DFT-PBEsol predicts that ScPtGa (space group Pnma) (remark: not checked against measurements) has a total EPC strength λ of 0.491, an a-axis transport EPC constant of 0.626, a b-axis transport EPC constant of 0.486, a transport EPC constant λ_tr (c axis) of 0.478 and an ω_ln (log-averaged phonon frequency) of 9.92 meV.